Calculated properties

r²SCAN predicts that SnO2 in P42/mnm (rutile-type structure, in shear on (010) along [001], other stresses relaxed) has an energy increase ΔE relative to the unsheared crystal at 21% shear strain of 151.1 meV per atom, an energy increase ΔE relative to the unsheared crystal at 24.5% shear strain of 199.9 meV per atom, an energy increase ΔE relative to the unsheared crystal at 28% shear strain of 253.2 meV per atom, an energy increase ΔE relative to the unsheared crystal at 31.5% shear strain of 310.1 meV per atom, an energy increase ΔE relative to the unsheared crystal at 35% shear strain of 370.0 meV per atom and an energy increase ΔE relative to the unsheared crystal at 38.5% shear strain of 432.0 meV per atom.